Simulation summary

Crystal & System & Theory & Remark & Energy referenced to the polar state [meV per 4-atom cell] \\
\hline
SnS-type Janus monolayer Ge2SSe having Ge–S atoms on the top face and Ge–Se atoms on the bottom face & in a form that is relaxed from a start with the two planes slid opposite ways, and the metals close together between the chalcogens, on the polar form's lattice & DFT (LDA) & not checked against measurements & 103.69 \\